At the transition-state theory on rev-vdW-DF2//r2SCAN+rVV10 (no better than guessing on published processes) level, the initial uptake of tricarbonyl(trimethylenemethane)ruthenium with no inhibitor on bare Ru(0001) versus α-cristobalite SiO2(101) with 4.9 single silanols per nm² (precursor at 10 Pa) (remark: this method missed its lab check on sticking probabilities; first steps on ideal surfaces, not a film's selectivity; this approach missed its lab check on selectivity; uptake on Ru(0001) may be too high; uptake on hydroxylated cristobalite may be too low) shows a log10 of the adsorption rate ratio Ru(0001)/hydroxylated cristobalite at 150 °C of 13.4.